We ran PET-OMAD-S (machine-learned potential) on potassium sodium zinc fluoride (KNaZn2F6) (Fm-3m) and found that its lowest optical phonon at the zone centre (negative if imaginary) is -101.5 cm⁻¹.

We ran DFT (LDA) on a two-dimensional (2D) nanosheet of lead selenide (PbSe) and found that its lowest optical phonon at the zone centre (negative if imaginary) is 36.41 cm⁻¹.